DFT results

unmodified GaN (10-10) surface, ordered monolayer of the carboxylic acid C11H5F17O2 (R-COOH → RCOO* + H*, R = 1H,1H,2H,2H-perfluorodecyl, H* on a surface anion)
functional: r2SCAN+rVV10 on rev-vdW-DF2 geometries
remark: this kind of calculation missed its lab check
packing density with the lowest energy per molecule (out of 2.03, 2.43 and 3.04): 3.04 molecules/nm²

adsorbate-free Al(111) surface, ordered monolayer of the alcohol C4H10O (R-OH → RO* + ½ H2, R = butyl)
functional: BEEF-vdW on rev-vdW-DF2 geometries
remark: this kind of calculation missed its lab check
packing density with the lowest energy per molecule (out of 3.63, 4.15 and 4.84): 3.63 molecules/nm²

bare Pt(111), ordered monolayer of the phosphonic acid C6H6F9O3P (R-PO(OH)2 → RPO3H* + ½ H2, R = 1H,1H,2H,2H-perfluorohexyl)
functional: rev-vdW-DF2
remark: this kind of calculation missed its lab check
packing density with the lowest energy per molecule (out of 2.5, 3 and 3.75): 3.00 molecules/nm²

unmodified ZrN (100) surface, ordered monolayer of the amine C18H39N (R-NH2 → RNH2*, R = octadecyl)
functional: optB88-vdW on rev-vdW-DF2 geometries
remark: this kind of calculation missed its lab check
packing density with the lowest energy per molecule (out of 3.18, 3.82 and 4.77): 3.82 molecules/nm²